Simulation summary

formula, symmetry, functional, electronic dielectric constant, ionic part of the relative permittivity, optical index n, optical anisotropy Δn, R (below Eg), αe [Å³ per formula unit]
SrZrSi2O7, P21/c, r2SCAN meta-GGA, 3.08, 7.56, 1.75, 0.009, 0.075, 14.4